DFT (r2SCAN) predicts that Pt2NiPdGe2Si2 (space group Pm, No. 6) has an electronic density of states near the Fermi level (within about 0.2 eV) of 0.275 states/eV per atom.
r2SCAN+rVV10 gives PtPd2Ni5Si8 (space group Pm, No. 6) (biaxially strained by -4.5% in the (100) plane, cell otherwise fixed) a calculated band gap E_g of 0.00 eV.